Task: estimate the r2SCAN+rVV10 result for Pb(111) bonded to NaTaO3(001).
Answer: film–substrate separation 2.61 Å

Q: What does r2SCAN+rVV10 give for In(101) bonded to KMgF3(110)?
A: The film–substrate separation is 2.54 Å.

Task: estimate the r2SCAN+rVV10 result for TiN(001) bonded to ZnO(10−10).
Answer: film–substrate separation 2.12 Å

Task: estimate the r2SCAN+rVV10 result for TiAl(101) bonded to polar orthorhombic hafnia-structured ZrO2(110).
Answer: film–substrate separation 1.09 Å

Task: estimate the r2SCAN+rVV10 result for Ti(0001) bonded to CaF2(111).
Answer: film–substrate separation 2.29 Å

Q: What does r2SCAN+rVV10 give for Bi(0001) on MgF2(110) (rutile structure)?
A: The film–substrate separation is 2.49 Å.

Task: estimate the r2SCAN+rVV10 result for Cr(110) bonded to rock salt-structured TaN(110).
Answer: film–substrate separation 1.81 Å

Task: estimate the r2SCAN+rVV10 result for Fe(110) bonded to SrMoO4(001).
Answer: film–substrate separation 1.47 Å

Q: What does r2SCAN+rVV10 give for K(110) bonded to Si-terminated La2SiO5(010)?
A: The film–substrate separation is 1.63 Å.

Q: What does r2SCAN+rVV10 give for Cd(0001) on ZrO2(101) (tetragonal zirconia structure)?
A: The film–substrate separation is 2.71 Å.

Q: What does r2SCAN+rVV10 give for Pt(111) bonded to baddeleyite-structured ZrO2(−111)?
A: The film–substrate separation is 1.64 Å.

Q: What does r2SCAN+rVV10 give for Ir(001) on PbWO4(001) (scheelite structure)?
A: The film–substrate separation is 1.68 Å.

Task: estimate the r2SCAN+rVV10 result for Sb(0001) bonded to CaCO3(10−14).
Answer: film–substrate separation 2.85 Å

Q: What does r2SCAN+rVV10 give for CuAu(101) bonded to LaScO3(010)?
A: The film–substrate separation is 2.00 Å.

Task: estimate the r2SCAN+rVV10 result for Ru(0001) bonded to MgTiO3(0001).
Answer: film–substrate separation 2.20 Å

Task: estimate the r2SCAN+rVV10 result for Pd(001) bonded to Ta2O5(110).
Answer: film–substrate separation 1.96 Å

Q: What does r2SCAN+rVV10 give for Pd(111) bonded to PbWO4(001)?
A: The film–substrate separation is 2.16 Å.

Task: estimate the r2SCAN+rVV10 result for CuAu(101) bonded to baddeleyite-structured HfO2(001).
Answer: film–substrate separation 1.88 Å

Q: What does r2SCAN+rVV10 give for Ag(111) bonded to LaAlO3(11−20)?
A: The film–substrate separation is 2.24 Å.

Task: estimate the r2SCAN+rVV10 result for Pt(111) bonded to CaTiO3(001).
Answer: film–substrate separation 1.99 Å

Q: What does r2SCAN+rVV10 give for Cu(111) bonded to YVO4(100)?
A: The film–substrate separation is 1.93 Å.

Task: estimate the r2SCAN+rVV10 result for Re(0001) bonded to LaAlO3(10−10).
Answer: film–substrate separation 1.62 Å

Task: estimate the r2SCAN+rVV10 result for Cu(001) bonded to ZnF2(110).
Answer: film–substrate separation 1.69 Å

Q: What does r2SCAN+rVV10 give for Bi(0001) bonded to KTaO3(110)?
A: The film–substrate separation is 2.56 Å.

Q: What does r2SCAN+rVV10 give for Pb(111) bonded to ZnWO4(010)?
A: The film–substrate separation is 2.89 Å.

Q: What does r2SCAN+rVV10 give for Ta(110) bonded to BeO(10−10)?
A: The film–substrate separation is 2.34 Å.

Task: estimate the r2SCAN+rVV10 result for Ag(111) bonded to LaScO3(100).
Answer: film–substrate separation 2.23 Å

Q: What does r2SCAN+rVV10 give for Rh(001) on HfO2(111) (baddeleyite structure)?
A: The film–substrate separation is 1.52 Å.

Task: estimate the r2SCAN+rVV10 result for Ru(0001) bonded to LaAlO3(10−14).
Answer: film–substrate separation 1.89 Å

Task: estimate the r2SCAN+rVV10 result for Pb(111) bonded to ZnO(10−10).
Answer: film–substrate separation 2.42 Å

Task: estimate the r2SCAN+rVV10 result for Cu(111) bonded to Ca-terminated CaZrO3(010).
Answer: film–substrate separation 2.32 Å

Q: What does r2SCAN+rVV10 give for Ir(111) bonded to La2SiO5(−101)?
A: The film–substrate separation is 2.08 Å.